Task: estimate the r²SCAN result for AlTa$_{2}$Ti$_{2}$C$_{3}$ MAX phase.
Answer: heat of formation -0.83 eV per atom

Q: What does r2SCAN+rVV10 give for Hf$_{2}$GaKO$_{6}$ (#63)?
A: The heat of formation is -3.05 eV per atom.

Q: What does r2SCAN+rVV10 give for In$_{2}$Se$_{5}$ (#11)?
A: The magnetic moment is 0.00 μB/atom.

Q: What does r2SCAN+rVV10 give for Cd$_{3}$GeTe$_{4}$ (#121)?
A: The mass per unit volume is 5.39 g/cm³ and the atomization energy per atom is 2.55 eV per atom.

Q: What does r²SCAN give for WVAg$_{4}$O$_{8}$ (#216) (remark: the magnetic order is undecided)?
A: The magnetic moment is 0.07 μB/atom.

Q: What does RPA, on RPBE's structures give for a (021) slab of Nb$_{2}$TiHfC$_{4}$ (#65)?
A: The E$_{ads}$^RPA(CO) is -0.50 eV.

Task: estimate the r²SCAN result for Sc2Zr3N5 (I4/mmm).
Answer: modulus of elasticity in shear 173 GPa and Young's modulus E 420 GPa

Q: What does r²SCAN give for Bi$_{2}$Sc$_{3}$N$_{2}$ (#166)?
A: The mass per unit volume is 7.27 g/cm³, the signed distance to the hull of all other phases (positive above) is 90 meV atom⁻¹, the atomization energy per atom is 5.15 eV per atom and the DOS at the Fermi level is 0.20 per eV per atom.